Computed values

Crystal; Theory; Result
O₂ on V(110) with 3/8 ML of preadsorbed O next to the pair; HSE06 (VASP); "activation energy for O₂ dissociation 0.075 eV; adsorption energy of dissociatively adsorbed O₂ -8.77 eV; work function Φ before O₂ reaches the surface 4.90 eV"
O adsorbed on monolayer Pb on Ac(111); PET-MAD (a learned potential); "O adsorption energy at 1/4 ML coverage -7.35 eV; differential O adsorption energy from 1/4 to 1/2 ML -6.66 eV; adsorption energy E_ads of the O added between 1/2 and 1 ML 1.84 eV; perpendicular O vibrational frequency at 1/4 ML 301 1/cm"
O_ads on Cu(111) covered with one monolayer of Ni (strain = +7.5%); r2SCAN (VASP); "O adsorption energy at 1/4 ML coverage -3.25 eV; adsorbate-induced work function change at 1/4 ML 0.54 eV"
phosphorus diffusion via the O–Si⁴⁺–O path around site 5 (∠Si–O–Si = 129° and 154°) in Si(110)/SiO₂ interface model C strained by -4.0%; PET-MAD (a learned potential); "formation energy referenced to the atom in crystalline Si 4.61 eV; final-state energy relative to the initial state of the hop 0.101 eV"
Ru bicrystal boundary on (101̄1); LDA (SIESTA, unrelaxed, basis: double-ζ polarised); resistance-area product 0.28 fΩ m²
clean Cu Σ3(112) GB; LDA (CP2K, unrelaxed, minimal basis); resistance-area product 0.1032 fΩ m²
a Σ19(331) grain boundary in Cu with O in hole 1 and S for its tight atom, in a 2-fold cell; PET-MAD (a learned potential); "E_seg per defect -0.648 eV; excess volume 1.04 angstrom"
platinum (111) surface with adsorbed O atoms; BEEF-vdW (VASP, free layers: 2, k points: 12, layers: 4); "O adsorption energy at 1/4 ML coverage -0.944 eV; adsorbate-induced work function change at 1/4 ML 0.16 eV"
Σ27(115) copper grain boundary with one carbon atom occupying interstice 1 and another occupying interstice 2; PET-MAD (a learned potential); "E_seg per defect -0.0661 eV; grain boundary energy per unit area 0.65 J/m²; excess volume 0.828 angstrom"
Σ19(331) grain boundary in Ir with Si in hole 1 and H in hole 2; PET-MAD (a learned potential); "E_seg per defect -0.777 eV; grain boundary energy per unit area -0.232 J/m²; excess volume 0.898 angstrom"
Σ17(530) tungsten grain boundary with fluorine in interstice 1, sulfur in interstice 3 and the host atom at the small-volume site removed; r2SCAN (VASP, on a learned potential's structure, mesh ang: 32); "E_seg per defect -3.18 eV; grain boundary energy per unit area -0.51 J/m²"
Pd hopping along Si⁴⁺-O-Si⁴⁺ in amorphous SiO2, model D (across 3: Si-O-Si 115°); PET-MAD (a learned potential); "formation energy referenced to the atom in crystalline Si 3.01 eV; activation barrier E_a for the diffusion jump 0.00616 eV"